Calculated properties

compound; symmetry; method; result
PuUCsO6; Imma; r2SCAN; volume 19 Å³/atom
AlPSe2S2; P222; HSE06; "theoretical least direct gap 2.82 eV; theoretical band gap with spin-orbit coupling 2.51 eV"
Pt2PdNi2; C2/m; r2SCAN; "electrons per atom (filled shells, Ni 3d) 8.7; band centre from the Fermi level (filled shells, Ni 3d) -2.08 eV; electrons per atom (filled shells, Pd 4d) 9.3; band centre from the Fermi level (filled shells, Pd 4d) -3.23 eV; electrons per atom (filled shells, Pt 5d) 9.0; band centre from the Fermi level (filled shells, Pt 5d) -3.52 eV"
B2F4; P21/c; r²SCAN+rVV10; volume 12 Å³/atom